Computed values

Crystal & Space group & Case & Theory & Remark & Electron effective mass [electron masses] & experiment \\
\hline
InAlC$_3$N$_6$ & R3c & in the unit cell of InGaC$_3$N$_6$ & DFT (r2SCAN) & - & 0.90 & - \\
InYSi$_2$O$_7$ & C2 & - & rSCAN & - & 0.47 & - \\
antimony telluride & - & two-dimensional crystal & DFT (PBE) & - & 0.11 & - \\
ScAlO3 & R32 & on the lattice of GaAlO3 & AM05 & doubtful & 5.96 & - \\
CaCd2P2 & P-3m1 & - & PBE+D3 & - & 0.12 & - \\
Sc$_2$BiLaO$_6$ & I$\bar{4}$2m & - & DFT (PBEsol) & - & 0.43 & - \\
Hf$_2$GeSiO$_8$ & I$\bar{4}$ & ε$_{biax}$ = -2% in the (100) plane & DFT (PBE) & - & 1.23 & - \\
tetragonal BaTiO3 & P4mm & -2.4% biaxial strain in the (110) plane & DFT (r2SCAN) & - & 0.64 & BaTiO3 (P4mm): electron mass = 6.5 m_e (n-type) \\
BaCaZr2O6 & I-42m, no. 121 & - & MS2 & - & 0.97 & - \\
zinc silicon nitride & P3m1 & - & DFT (PBE) & - & 0.24 & - \\
NbTaLi$_2$O$_6$ & R3 & - & GLLB-SC & doubtful & 1.80 & - \\
Zn2HfSnO6 & R3, no. 146 & +0.8% (10-10) biaxial strain & DFT (r2SCAN) & - & 0.31 & - \\
Ge4SSe3 & Pm & -1% biaxial strain in the (001) plane & rev-vdW-DF2 & - & 0.24 & - \\
NbTaLiNaO$_6$ & R3 & - & DFT (PBEsol) & - & 1.03 & - \\
Al$_3$Y$_2$BN$_6$ & P3m1 & - & DFT (PBEsol) & - & 0.25 & - \\
Ti$_2$PbBaO$_6$ & Pmm2 & - & DFT (r2SCAN) & doubtful & 0.76 & - \\
SnTiBiLiO$_6$ & R3 & - & DFT (PBE) & - & 4.15 & - \\
La$_2$S$_2$Te & I4/mmm & - & PBE+D3 & - & 0.39 & - \\
Si$_2$As$_2$O & Cmc2$_1$ & - & DFT (PBE) & - & 0.39 & - \\
zinc-blende aluminum phosphide & F$\bar{4}$3m & - & DFT (PBE) & - & 0.33 & - \\
TiZrSr$_2$O$_6$ & Amm2 & at p = 2 GPa & DFT (PBEsol) & doubtful & 2.54 & - \\
BaAg2S2 & P-3m1 & - & r2SCAN+D3(BJ) & - & 0.20 & - \\
TaLi$_7$Se$_6$ & R3 & - & DFT (LDA) & doubtful & 0.53 & - \\
InF3 & R-3c & - & DFT (PBEsol) & - & 0.49 & - \\
NaAuF4 & I4/mcm & - & PBE+D3(BJ) & doubtful & 2.48 & - \\
PbSnGeSi$_3$N$_8$ & Pm & under biaxial strain of +2% in the (001) plane, other dimensions fixed & DFT (PBE) & - & 0.32 & - \\
NbLi$_3$O$_8$ & I$\bar{4}$2m & - & DFT (PBEsol) & - & 0.89 & - \\
Co$_4$ZnMgO$_8$ & F$\bar{4}$3m & - & PBEsol+U & - & 0.86 & - \\
MoCaSr$_2$O$_6$ & I4/m & - & r2SCAN+D3(BJ) & - & 1.04 & - \\
Al$_2$YLuO$_6$ & P4/mmm & at p = 3 GPa & LAK & - & 0.48 & - \\
NbTaY$_2$O$_8$ & C2 & - & DFT (PBEsol) & doubtful & 2.62 & - \\
Zn$_2$HgS$_3$ & P3m1 & ε$_{biax}$ = +0.5% in the (0001) plane & DFT (r2SCAN) & - & 0.15 & - \\